First-principles data

At the r²SCAN+rVV10 level, Sb8Te3Se2S7 (Pm) shows an electron effective mass m* of 0.30 m_0.
According to PBEsol, a thin (110)-oriented layer of WGeSi (ca. 9 Å thick, outermost germanium exchanged for tantalum) has an electron work function of 4.62 eV.